DFT-r2SCAN gives the (130) surface of Ca2LaGeS4Cl3 (Cmc21) a surface energy γ of 0.34 J/m2.